Calculations on Cl at a vacancy of Si near Si on Ni's site in nickel disilicide (Fm-3m) with RPBE (remark: not checked against measurements; the real crystal may never be dilute in its defects) yield a formation energy relative to that of off-center Cl on Ni's site of -0.66 eV.